Calculated properties

| crystal | case | theory | remark | ω_harm (lowest mode of the band) [cm⁻¹] | harmonic frequency ω of the band's highest-frequency mode [cm⁻¹] |
|---|---|---|---|---|---|
| hydroxylated α-cristobalite SiO2(101) (single silanols, 4.9 OH/nm²) | band of the symmetric C-H stretch of CH3 bonded to O (3 modes per cell) at the reacting site before the step O-Hf(OMe)3* + H2O → O-Hf(OH)(OMe)2* + MeOH (earlier: Hf(OMe)4 monomer binds at O-H and loses OMe as MeOH), simulation cell of 1.6 nm² | r2SCAN+rVV10 | such values missed their lab check in r2SCAN+rVV10 | 2985 | 2991 |